Computed values

crystal	symmetry	system	method	remark	result
As2 S1 Se2	C2/m	-	r²SCAN+D3(BJ)	-	a 6.426 Å; unit-cell parameter b 3.711 Å; unit-cell parameter c 9.473 Å; ρ 5.129 g cm⁻³; mean nearest-neighbour (NN) spacing 2.617 Å; mean separation ⟨d⟩ between arsenic and its 6 closest neighbors 2.646 Å
Bi1 S6 Sc3	P2$_{1}$/m	(010)-oriented surface, film 7.5 angstroms in thickness	DFT-r2SCAN	-	electron affinity 4.12 eV
Al1 Ga4 N2 P3	R3m	lead-on-gallium substitution ($\mathrm{Pb_{Ga}}$) (site 3 of 4), 1/12 substitution	PET-OMat-S (machine-learned potential)	-	substitution energy E$_{sub}$ 0.90 eV
Ag1 Hg3 Pd3	C2/m	-	PET-MAD-S 1.6 (machine-learned potential)	-	formation energy -0.17 eV/atom
Pt4 S2 Se3 Te3	P1	-	vdW-DF3-opt2	-	density of states within about 0.4 eV of the Fermi energy 0.335 states/eV per atom
Bi4 Rh1	C2/m	-	vdW-DF-cx	-	density of states within about 0.4 eV of the Fermi energy 0.548 states/eV per atom
Se3 Ta1 Tl1	Pnma	(001)-oriented surface, film 22.1 angstroms in thickness	DFT-PBEsol	doubtful: the gap is so narrow that the bands may be crossed or inverted	calculated minimum direct energy gap 0.207 eV
Ge1 La1 P1 Ru2	I4mm	neutral native lanthanum interstitial ($\mathrm{La_{i}}$), calculated in a cell of 25 atoms	DFT-HSE06	-	density of states within about 0.4 eV of the Fermi energy 0.263 states/eV per atom
Ag4 Al1 Cd1 In2 La2	P4mm	-	vdW-DF3-opt1	-	density of states within about 0.4 eV of the Fermi energy 0.666 states/eV per atom
Hg1 Mg2 O3	C2/m	-	TASK	-	average electron effective mass 0.26 m_0
Ir2 Pt1	I4/mmm	(100)-oriented surface, film 6.8 angstroms in thickness	DFT-r2SCAN	-	surface energy γ 2.72 J/m²
Al1 Ca2 Ga3	Cm	-	DFT-PBEsol	-	Debye temperature from elastic constants 354.9 K